Computed values

PBE run on hcp Tb in P63/mmc, (0001) surface, 5.8 Å film (remark: not the ground state) finished: magnetic moment = 6.3 Bohr magnetons per atom
PET-OMat-S (machine-learned potential) run on NaSmS2 in R-3m, (11-20) surface, 4.0 Å film finished: γ_surf = 0.6 J/m2